First-principles data

With rVV10, we obtain for HfMoSe3Te (Pm) a net magnetization of 0.14 μB per atom.
With PET-OMat-S+D3(BJ) (machine-learned potential), we obtain for In3GaP4 (I-42m) (in the unit cell of In3GaAs4) a Voigt–Reuss–Hill shear modulus of 32.14 GPa, a VRH-averaged elastic modulus E of 74.27 GPa, a c11 of 66.41 GPa, a c12 of 20.49 GPa, a c13 of 20.79 GPa and a c33 of 66.15 GPa.
With v2-sregTM, we obtain for Ba2Mg4GaSn3 (P-4m2) a density of states within about 0.2 eV of the Fermi energy of 0.384 states/eV per atom.
Calculations on Hf2CN4 (P-3m1) (+3% biaxial strain in the (0001) plane) with DFT (r2SCAN) yield a calculated direct band gap of 2.793 eV.
With RS-DDH, we obtain for TeSe3O8 (C2) a calculated direct band gap of 4.306 eV.
With r2SCAN+D3(BJ), we obtain for C4MnNTe5 (C2/c) (remark: doubtful) a mean atomic volume of 23.5 A^3/atom.
Calculations on Fr2AsOF5 (I4mm) with DFT-PBEsol (remark: doubtful: the cell isn't fully relaxed) yield a static dielectric constant of 5.9.
With MN15, we obtain for Ga6N2P3As (P3m1) (+3% shear strain between [1-100] and [0001]) a calculated bandgap energy of 1.32 eV.
With DFT (r2SCAN), we obtain for Ca7Sb3O2 (I4/mmm) (on the lattice of Ca7Bi3O2) a density of states within about 0.4 eV of the Fermi energy of 0.379 states/eV per atom, a Voigt–Reuss–Hill shear modulus of 28.04 GPa, a VRH-averaged elastic modulus E of 69.39 GPa, a c11 of 90.76 GPa, a c12 of 31.31 GPa and a c13 of 32.43 GPa.
With SG4, we obtain for PF3 (Ama2) an average electron effective mass of 2.12 m_e.
With hybrid DFT (HSE06), we obtain for BaMn2Si2 (I4/mmm) (remark: doubtful: it relaxed to a cell whose proportions differ from the given one's by over 8%) a softest optical mode frequency at q = 0 (negative if unstable) of 120.9 cm⁻¹.
With DFT (LDA), we obtain for Ba2AuSe2Br (R-3m) (remark: doubtful: it includes the strain energy of another functional's geometry) a formation energy from the elements of -1.47 eV per atom.